{"compound": "K2CaCdSb2", "space_group": "P-4m2", "method": "GGA-PBEsol", "remark": "doubtful", "mean electronic relative permittivity": 8.804, "mean lattice thermal conductivity at 300 K [W/(m K)]": 1.416, "lattice thermal conductivity across the c axis at 300 K [W/(m K)]": 1.717, "lattice thermal conductivity along the c axis at 300 K [W/(m K)]": 0.813, "mean lattice thermal conductivity at 300 K with a single isotope of each element [W/(m K)]": 1.424, "long-wavelength refractive index (mean over directions)": 2.967}
{"compound": "indium bismuth tantalum oxide InBiTa₂O₈", "space_group": "P1̄", "method": "GGA-PBEsol", "mean electronic relative permittivity": 5.851, "long-wavelength refractive index (mean over directions)": 2.419}